Computed values

r²SCAN ΔSCF on HSE06 geometries gives an O atom (bonded to 3 Hf at 1.99 to 2.61 Å and 1 Ag at 2.35 Å; bonded to the added Ag; 1.2 Å into the amorphous HfO2 from the interface) at interstitial Ag (charge +1; 0.5 Å into the amorphous In3GaZn2O8 from the interface) in a stack of amorphous HfO2 on amorphous In3GaZn2O8 (remark: atoms' shifts narrowly missed their lab check; one small model of the interface; includes a wider rearrangement of the stack; atoms move off their sites; includes this model's interface dipole) a ΔBE(O 1s) vs. the interior mean of defect-free amorphous In3GaZn2O8 of 0.01 eV.

LAK ΔSCF on r²SCAN geometries gives an O atom (neighbours Ga at 1.80 Å (which has 4 O), In at 2.09 Å (5 O), In at 2.23 Å (6 O); 2.73 Å from the defect) at an O vacancy holding two H (charge 0; as two H on metals; the missing O was bonded to 2 In and 1 Zn; nearest metals In at 2.0 Å, Zn at 2.1 Å, In at 2.1 Å, Zn at 3.6 Å and Zn at 3.6 Å) in low-density non-crystalline InGaZnO4 (mass density 5.53 g/cm³) (remark: not checked against measurements; a learned potential made the glass) an O 1s core-level binding energy shift relative to the O average in the defect-free film of -0.28 eV.

LAK ΔSCF on r²SCAN geometries gives an O atom (neighbours Zn at 1.95 Å (which has 4 O), Zn at 2.01 Å (4 O), Zn at 2.01 Å (4 O), In at 2.19 Å (5 O)) in a-InZnO (In:Zn = 1:5) (sample 2, generated by quenching, no defect introduced) (remark: not checked against measurements; a learned potential made the glass) an O 1s core-level binding energy shift relative to the O average in the defect-free film of 0.07 eV.

r²SCAN ΔSCF gives the Cu_Hf defect in HfO4Zr in Pc (polar orthorhombic phase, Hf and Zr in alternate (001) planes, charge -3, atom: O with 2 Zr at 2.05 to 2.17 Å and 1 Hf at 2.07 Å, 3.1 Å from the defect) (remark: such values missed their lab check) an O 1s binding energy shift with respect to the corresponding site in the pristine bulk of -1.13 eV, an O 1s BE shift referenced to the mean over O sites in the pristine host of -0.91 eV, an initial-state O 1s binding-energy shift with respect to the corresponding site in the pristine crystal of -1.06 eV and a final-state contribution to the O 1s core-level shift relative to the same site in the perfect crystal of -0.07 eV.